crystal  system  method  remark  result
otherwise H-terminated Si(001)-(2×1)  reaction Ge2H6(g) → GeH3* + GeH3* (dissociative adsorption) at neighbouring atoms of two dimers in one row (bare Si and bare Si), 2.36 nm² simulation cell  transition-state theory on rev-vdW-DF2//r2SCAN+rVV10  r2SCAN+rVV10 missed its lab check on barriers; a lower path may exist  log10 of the rate of crossing the barrier in s⁻¹ (from the gas at 1 Torr, per free site, 400 °C) 1.8; log10 of the rate of crossing the barrier in s⁻¹ (from the gas at 1 Torr, per free site, 600 °C) 1.8; log10 of the rate of crossing the barrier in s⁻¹ (from the gas at 1 Torr, per free site, 800 °C) 1.8; log10 of the rate of crossing the barrier in s⁻¹ (from the gas at 1 Torr, per free site, 1000 °C) 1.8; log10 of the rate constant of crossing the barrier in s⁻¹ (from the adsorbed state, 400 °C) 9.5; log10 of the rate constant of crossing the barrier in s⁻¹ (from the adsorbed state, 600 °C) 10.0
α-cristobalite SiO$_2$(101) with single silanols (one OH per surface Si) at 4.9 per nm²  reaction O-Si(nPr)(OMe)2* + H → O-Si(OMe)2* + C3H8 (ligand's removal by a hydrogen atom; following O-H* + Si(nPr)(OMe)3 → O-Si(nPr)(OMe)2* + MeOH; the grafted Si is bonded to one O of the surface), 1.63 nm² simulation cell  transition-state theory on r2SCAN+rVV10  not checked against measurements  log10 of the rate of crossing the barrier in s⁻¹ (from the gas at 1 Torr, per free site, 100 °C) -10.9; log10 of the rate of crossing the barrier in s⁻¹ (from the gas at 1 Torr, per free site, 200 °C) -7.5; log10 of the rate of crossing the barrier in s⁻¹ (from the gas at 1 Torr, per free site, 300 °C) -5.2; log10 of the rate of crossing the barrier in s⁻¹ (from the gas at 1 Torr, per free site, 400 °C) -3.6